Calculated properties

We ran MACE-MPA-0 (machine-learned potential) on Cs₂Pb₂Cl₃I₂Br (Pmmm, no. 47) (remark: doubtful: the cell and its end members may not have kept one structure) and found that its formation energy referenced to the Pmmm phases of Cs₂Pb₂Cl₃Br₃ and Cs₂Pb₂Cl₃I₃ is 7.213 meV per atom.